{"compound": "Bi2AlGaO6", "space_group": "Cm", "method": "DFT (LDA)", "remark": "doubtful: it includes the strain energy of another functional's geometry", "formation enthalpy [eV/atom]": -2.1}
{"compound": "barium hexafluorostannate (BaSnF6)", "space_group": "R-3m", "method": "DFT-r2SCAN", "formation enthalpy [eV/atom]": -3.4}
{"compound": "Ti3NbC2", "space_group": "Pm", "method": "PET-OMat-S (machine-learned potential)", "formation enthalpy [eV/atom]": -0.6}
{"compound": "NaCO3", "space_group": "R-3c", "method": "DFT-HSE06", "formation enthalpy [eV/atom]": -1.2}